Calculated properties

TiW (Cmmm), -0.8% biaxial strain in the (010) plane
functional: MACE-MPA-0 (machine-learned potential)
energy relative to the unstrained structure: 1.654 meV per atom
average of the two in-plane principal stresses (tension taken as positive): -2.093 GPa